formula & system & method & remark & charge state stable throughout the band gap of Si$_{0.75}$Ge$_{0.25}$ [e] \\
\hline
O vacancy with added 2 F near the interface of SiO2 on Si0.75Ge0.25(001) strained to Si & Si$_{0.75}$Ge$_{0.25}$ side of interface 1, d = 0.3 Å & HSE06 & one site in one model; shallow levels aren't counted; includes a wider rearrangement of the stack & 0.00 \\